phonons alone in r2SCAN, at 300 K run on LiCuBe7 (space group I41md), spin-orbit: if heavy finished: phonon contribution to the electrical resistivity at 300 K = 9.43 μΩ-cm, electron MFP at 300 K (r²SCAN, incl. SOC correction if any) = 19.9 nm
Boltzmann equation in r2SCAN+rVV10 run on HgTe4 (space group P3_121), temperature: 300 finished: directionally averaged lattice thermal conductivity κ_L at 300 K from the r2SCAN phonon BTE = 0.52 W m-1 K-1, lattice thermal conductivity along the least conductive direction at 300 K (BTE, r2SCAN) = 0.48 W m-1 K-1, lattice thermal conductivity anisotropy ratio κ_max/κ_min at 300 K (BTE, r2SCAN) = 1.30, average phonon linewidth-to-frequency ratio at 300 K from the Boltzmann transport equation with r2SCAN = 3.25 %, fractional contribution of intermode tunnelling to κ_ph at T = 300 K from the phonon Boltzmann equation in r2SCAN = 17.25 %
r2SCAN+D4 run on Bi3Po2Te2 (space group R-3m) finished: transport spin polarization (negative if minority spins dominate) = 0.00 %, root-mean-square band velocity at E_F = 6.91 10⁵ m/s, plasma frequency ω_p along a = 4.58 eV, b-axis plasma frequency = 4.58 eV, ω_p,c = 3.22 eV, lowest plasma frequency ω_p along any direction = 3.22 eV
r2SCAN, of the electrons alone, at long wavelengths run on TiLaO2N (space group Ima2) finished: birefringence Δn = 0.158, refractive index = 2.616